DFT results

crystal  space group  case  measured  functional  result
CS2  Pa-3  -1.6% biaxial strain in the (001) plane  unstrained CS2 (Cmce): density = 1.554 g/cm³  HSE06+D3  density 1.397 g/cm³; mean distance to the nearest neighbour 1.543 Å; shortest distance from S to its first shell of neighbours 1.543 Å; longest distance from S to its first shell of neighbours 1.543 Å; strain normal to the (001) plane 1.557 %
InGeP  P6₃mc  -  -  DFT (r2SCAN)  density 5.515 g/cm³; mean distance to the nearest neighbour 2.620 Å; lattice constant a 3.679 Å
magnesium mercury zinc sulfide MgHgZn₃S₅  Imm2  -  -  hybrid DFT (HSE06)  density 4.469 g/cm³; mean distance to the nearest neighbour 2.387 Å; lattice constant a 3.925 Å; lattice constant b 3.924 Å; lattice constant c 28.05 Å; mean distance from the S site to its 4 nearest neighbours 2.414 Å
intermetallic SrAl₂  P6/mmm  -  SrAl2 (orthorhombic, Imma): density = 3.12 g/cm³  DFT-PBEsol  density 3.052 g/cm³; mean distance to the nearest neighbour 2.911 Å; lattice constant a 4.632 Å; mean distance from the Al site to its 3 nearest neighbours 2.674 Å
yttrium germanide YGe₂  I4₁/amd  -  a = 4.064, c = 13.669 Å (ThSi2 type, powder X-ray diffraction)  DFT (r2SCAN)  density 5.991 g/cm³; mean distance to the nearest neighbour 2.703 Å; lattice constant a 3.968 Å; lattice constant c 16.48 Å; mean distance from the Ge site to its 3 nearest neighbours 2.535 Å
intermetallic ZrRe₂Pd₉  P4/mmm  -  -  DFT-PBEsol  density 13.19 g/cm³; mean distance to the nearest neighbour 2.737 Å; lattice constant a 3.907 Å; lattice constant c 11.72 Å; mean distance from the Re site to its 12 nearest neighbours 2.749 Å
MoAu3  Pmmn  -  -  DFT-PBEsol  density 17.24 g/cm³; mean distance to the nearest neighbour 2.776 Å; lattice constant a 4.649 Å; lattice constant b 5.929 Å; lattice constant c 4.799 Å; mean distance from the Au site to its 12 nearest neighbours 2.864 Å
Ag3AlS4  Pc  -  -  DFT (r2SCAN)  density 4.526 g/cm³; mean distance to the nearest neighbour 2.334 Å; lattice constant a 6.865 Å; lattice constant b 8.004 Å; lattice constant c 6.758 Å; β of the conventional cell 108.9 °